First-principles data

reduced-density amorphous InGaZnO4 (ρ = 5.24 g cm⁻³), O atom (bonded to 2 Ga and 1 Zn; 3.60 Å from the defect) at interstitial H (charge -1; as H on metal; nearest metals In at 1.7 Å, Ga at 2.7 Å, Zn at 3.0 Å, Zn at 3.3 Å and Ga at 3.5 Å)
functional: r2SCAN meta-GGA
remark: not checked against measurements; a learned potential made the glass; usually not the lowest form at this charge; without the cell's charged background, about 0.2 eV higher per unit of positive charge; with the core hole its sign may differ
initial-state O 1s core-level shift (CLS) from the mean O binding energy in the defect-free film: 0.16 eV
initial-state ΔBE(O 1s) vs. the same atom without the defect: 0.00 eV